{"formula": "TlYTe4", "sg": "P4/nbm", "case": "(001) surface", "xc": "r2SCAN meta-GGA", "ionization energy [eV]": 3.42}
{"formula": "Cu1 S2 Y1(0001) slab", "sg": "P6₃/mmc", "xc": "r2SCAN meta-GGA", "ionization energy [eV]": 5.55}
{"formula": "ZnIrF6", "sg": "R-3", "case": "(01-12) surface", "xc": "r2SCAN meta-GGA", "ionization energy [eV]": 7.59}
{"formula": "lanthanum orthoantimonate(100) slab", "sg": "P2₁/c", "xc": "r2SCAN meta-GGA", "ionization energy [eV]": 5.97}
{"formula": "Ga2 Ge1 Te1(110) slab", "sg": "I-42d", "xc": "DFT (PBEsol)", "ionization energy [eV]": 4.59}
{"formula": "HfO2", "sg": "P42/nmc", "case": "(102) surface", "xc": "r2SCAN meta-GGA", "ionization energy [eV]": 7.21}
{"formula": "Be2 Ca1 Te3(010) slab", "sg": "Imm2", "xc": "r2SCAN meta-GGA", "ionization energy [eV]": 5.31}
{"formula": "ordered Mg₀.₅Hg₀.₂₅Zn₀.₂₅S(102) slab", "sg": "I-42m", "xc": "r2SCAN meta-GGA", "ionization energy [eV]": 6.45}
{"formula": "CdGa4Sb4Se", "sg": "R3m", "case": "(11-20) surface", "xc": "r²SCAN+rVV10", "ionization energy [eV]": 4.92}
{"formula": "Ra2MgO3", "sg": "Immm", "case": "(105) surface", "xc": "r²SCAN+rVV10", "ionization energy [eV]": 2.88}
{"formula": "FeAl2S4", "sg": "P-3m1", "case": "(0001) surface", "xc": "r²SCAN+rVV10", "ionization energy [eV]": 4.21}
{"formula": "monoclinic lanthanum orthotantalate(100) slab", "xc": "r2SCAN meta-GGA", "ionization energy [eV]": 6.26}
{"formula": "Y2SnTe4", "sg": "C2/m", "case": "(100) surface", "xc": "r²SCAN+rVV10", "ionization energy [eV]": 4.79}
{"formula": "Ag2 As1 Cu1 S4(010) slab", "sg": "Pc", "xc": "r²SCAN+rVV10", "ionization energy [eV]": 5.56}
{"formula": "Ba1 Li1 Sb1(10-10) slab", "sg": "P6₃/mmc", "xc": "r2SCAN meta-GGA", "ionization energy [eV]": 3.29}
{"formula": "barium cadmium tantalate(01-12) slab", "sg": "P-3m1", "xc": "r2SCAN meta-GGA", "ionization energy [eV]": 5.75}
{"formula": "Pb3SnTe4", "sg": "R-3m", "case": "(01-18) surface", "xc": "r²SCAN+rVV10", "ionization energy [eV]": 4.57}
{"formula": "Ag1 In1 S4 Sn1(001) slab", "sg": "Imma", "xc": "r²SCAN+rVV10", "ionization energy [eV]": 5.59}
{"formula": "perfluoromethane phase II(10-1) slab", "xc": "r²SCAN+rVV10", "ionization energy [eV]": 10.81}
{"formula": "melilite-type Na₂LiBe₂F₇(101) slab", "xc": "r2SCAN meta-GGA", "ionization energy [eV]": 8.43}
{"formula": "TmVO4", "sg": "I41/amd", "case": "(100) surface", "xc": "DFT (PBEsol)", "remark": "4f levels left out", "ionization energy [eV]": 7.36}
{"formula": "terbium(III) phosphate(011) slab", "sg": "P2₁/c", "xc": "r2SCAN meta-GGA", "remark": "4f levels left out", "ionization energy [eV]": 7.47}
{"formula": "Ba1 Ca1 Si1(101) slab", "sg": "Pnma", "xc": "r²SCAN+rVV10", "ionization energy [eV]": 2.42}
{"formula": "arsenic(III) telluride(010) slab", "sg": "P2₁/c", "xc": "r²SCAN+rVV10", "ionization energy [eV]": 4.86}